First-principles data

We ran rev-vdW-DF2 on Cu4/H-Si(111), with one H on every top Si atom (most stable configuration found, no reaction with the surface) (remark: the same calculation in r2SCAN+rVV10 missed its lab check; an atom lies within the surface; includes the cost of raising sunken adatoms to the surface; rests on an intact structure that is metastable against reacting with the surface) and found that its binding energy per atom against isolated adatoms (positive if bound) is 0.53 eV and its energy to detach one atom as an isolated adatom is 1.23 eV.